Computed values

formula & case & functional & remark & result \\
\hline
amorphous InGaZnO$_{4}$ & Cu in an interstitial position, average over sites & hybrid DFT (HSE06) & this method failed its lab check; a learned potential made the glass & Hubbard correlation energy U_eff of the center with charge +2 1.75 eV \\
amorphous Al$_{2}$O$_{3}$ & F atom occupying an O site, average over sites & hybrid DFT (HSE06) & this method failed its lab check; a learned potential made the glass; only 1 of 6 sites gave a value & Hubbard correlation energy U_eff of the center with charge 0 -1.26 eV \\